DFT results

An O atom (bonded to 1 Ga and 3 Zn; 2.89 Å from the defect) at an O vacancy holding two H (charge +2; as one H on metal and a hydroxyl; the missing O was bonded to 1 Ga and 2 Zn; nearest metals Ga at 2.1 Å, Zn at 2.2 Å, Zn at 2.5 Å, Zn at 3.3 Å and Ga at 3.9 Å) in amorphous InGaZnO4 of low density (5.53 g/cm³) was studied in r2SCAN (remark: not checked against measurements; a learned potential made the glass; without the cell's charged background, about 0.2 eV higher per unit of positive charge; with the core hole its sign may differ), where its initial-state chemical shift of the O 1s binding energy from its mean in the defect-free film equals 0.42 eV and its defect-induced initial-state shift in the O 1s binding energy of the same atom equals 0.24 eV.